Simulation summary

Q: What does HISS give for an N dangling bond bonded to two Ga and one Al, close to the interface of Si₃N₄ on polar Al₀.₂₅Ga₀.₇₅N faces (1.0 Å into the Al0.25Ga0.75N from interface 2, the N face, (000-1), of Al0.25Ga0.75N against Si3N4, total charge 0, reaction: N• + H2 → N-H + H) (remark: one path at one site in one model; the dangling bond's spin starts on another atom; the bonds that change differ from those named; the released atom ends up bonded, not free; an end point may not be fully relaxed; more than one step, with one saddle converged; not checked against measurements)?
A: The TS energy referenced to the separated reactants, neutral dangling bond and gas-phase H₂ is 0.80 eV.